Calculated properties

crystal & symmetry & case & experimental value & method & remark & result \\
\hline
monoclinic NbScSe4 & P2/m & two-dimensional crystal, 1-layer & - & rVV10 & doubtful: it includes the strain energy of another functional's geometry & ΔEf -0.92 eV per atom \\
monoclinic ZnSiO3 & C2/m & - & - & PBE & - & conduction-band effective mass 0.39 mₑ \\
orthorhombic SnGeSi & Imm2 & (100) face, 8.3-Å-thick slab passivated with hydrogen & - & PBEsol & - & electron affinity (EA) 3.73 eV \\
monoclinic Mn3Cd2Te5 & Cm & Sb substituting for Te (site 4 of 5), site fraction 1/15 & - & PBE & not the ground state; doubtful: it includes the strain energy of another functional's geometry & substitution energy E_sub 1.37 eV \\
cubic CuCs2F6 & Fm-3m & - & - & PBEsol & doubtful: the average over energy may be far from the value at the Fermi level itself, and can even change the other way & density of states N(E) averaged over approximately EF ± 0.4 eV 0.342 states/eV per atom; spin polarization near EF 81.13 % \\
sphalerite-type CdTe & - & - & bulk modulus = 42 GPa (zincblende) & r2SCAN & - & K0 40 GPa \\
orthorhombic AuNa2As & Cmcm & - & - & PET-OMat-S (machine-learned potential) & - & maximum phonon frequency at Γ (simulation cell) 221.7 cm^-1 \\
tetragonal AuPt & P4/mmm & - & - & EAM (force field) & - & K0 216 GPa \\
tetragonal Ru2TiTa & P4/mmm & (110) face, slab thickness = 8.8 Å & - & PBE & - & average nearest-neighbour interatomic distance 2.631 angstrom; film thickness measured between the outermost atomic centers 6.758 angstrom; min. internuclear distance 2.554 angstrom \\
zinc-blende InSb & F-43m & (110) surface, 13.8 Å film & ionisation energy = 4.77 eV (single crystal, (110) face, 300 K, p-type, 5e14 cm-3, photoelectric emission) & revPBE & - & ionization potential 4.32 eV \\
zinc-blende BeS & F-43m & - & formation enthalpy = -56 kcal/mol (zincblende, 298.15 K, solution calorimetry) & PET-MAD-S 1.6+D3(BJ) (machine-learned potential) & - & ΔEf -1.29 eV per atom \\
Janus SnSSe & P3m1 & sheet, 3 layers & - & r2SCAN+D3(BJ) & doubtful & ionization potential 6.65 eV \\
orthorhombic ordered TiW0.5Mo0.5Si2 & Pmm2 & Ge substituting for Si (next to 1 Mo, 6 Si, 4 Ti and 1 W), +1.5% biaxial strain in the (001) plane (indexed on the ordered cell), 25% Ge doping & - & PBEsol & - & unit-cell edge length a 3.095 angstrom; b-axis length 8.126 angstrom; c-axis lattice parameter 4.689 angstrom; average distance from the dopant site to its 12 nearest neighbors 2.783 angstrom; relative variation of the volume per atom 1.519 % \\
orthorhombic Co2Fe3 & Fmmm & - & - & PBEsol & - & volume 10.9 Å³/atom \\
cubic ordered Na1.75Li0.25O & P-43m & - & - & LDA (VWN) & doubtful: it includes the strain energy of another functional's geometry & mixing energy relative to Li2O and Na2O in the Fm-3m structure 44.22 meV per atom \\
trigonal ordered Ge0.25Si0.75C & P3m1 & N substituting for C (site 4 of 4), site fraction 1/16 & - & PBEsol & - & substitution energy E_sub -0.25 eV \\
Li4CaN2 & I41/amd & (110) surface, 4.0 Å film & - & PBE+D3 & - & WF 1.95 eV \\
rhombohedral ordered Cd0.5Zn0.5Se & R3m & In substituting for Zn, site fraction 1/7 & - & PBE+D3 & doubtful: it includes the strain energy of another functional's geometry & substitution energy E_sub 0.78 eV \\
hexagonal MoZrS4 & P-6m2 & neutral S-on-Mo antisite, 24-atom supercell, referenced to the pure elements & - & PET-OMAD-S (machine-learned potential) & doubtful: it includes the strain energy of another functional's geometry & formation energy 4.75 eV \\
monoclinic ordered Hf0.5Zr0.5S2 & C2/m & two-dimensional crystal, 3 ML & - & HSE06 & - & calculated E_gap 1.94 eV \\
TiMo2WGe8 & Pm & - & - & r2SCAN & doubtful: it includes the strain energy of another functional's geometry & ΔEf -0.11 eV per atom \\
orthorhombic ordered TaAs0.5P0.5 & Imm2 & (010) face, slab thickness = 3.4 Å & - & PBEsol & doubtful: it includes the strain energy of another functional's geometry & E_surf 2.05 J/m² \\
Si5GeN8 & I-4 & In substituting for Si (site 2 of 2), 20% In & - & r2SCAN & - & total magnetic moment per cell 1 μB; largest local spin magnetic moment μ_spin 0.118 μB \\
rhombohedral AlLiPI & R3m & Zn substituting for Li, site fraction 1/7 & - & LDA & - & unit-cell edge length a 4.184 angstrom; c-axis lattice parameter 19.63 angstrom; average distance from the dopant site to its 3 nearest neighbors 2.325 angstrom; relative variation of the volume per atom 1.087 % \\
zinc-blende GaAs & F-43m & (110) surface, 10.0 Å film & bulk GaAs (ZnS type, F-43m): band gap = 1.35 eV (298 K) & HSE03 & - & calculated lowest direct bandgap 1.641 eV \\
TaNbC2 & P4/mmm & - & - & LDA & - & volume 10.7 Å³/atom \\
rhombohedral Sb & - & (11-20) face, slab thickness = 8.8 Å & - & PBEsol+D3(BJ) & doubtful & density of states N(E) averaged over approximately EF ± 0.2 eV 0.186 states/eV per atom \\
rhombohedral SnZnO3 & R32 & Al substituting for Sn, site fraction 1/8 & - & PBE & - & unit-cell edge length a 5.306 angstrom; c-axis lattice parameter 14.31 angstrom; average distance from the dopant site to its 6 nearest neighbors 1.971 angstrom; relative variation of the volume per atom -2.258 % \\
cubic BeAu & P2_13 & (001) face, slab thickness = 7.0 Å & - & PBE+SOC & - & WF 4.84 eV \\
RuNiSi2 & P4/mmm & (110) surface, 8.2 Å film & - & AM05 & doubtful: it includes the strain energy of another functional's geometry & E_surf 1.48 J/m² \\
trigonal AlInNSb & P3m1 & (11-20) face, slab thickness = 3.9 Å & - & PBEsol & - & E_surf 0.25 J/m² \\
orthorhombic MoW5 & Cmmm & (010) face, slab thickness = 6.8 Å & - & PBE & - & average nearest-neighbour interatomic distance 2.697 angstrom; film thickness measured between the outermost atomic centers 4.366 angstrom; min. internuclear distance 2.691 angstrom \\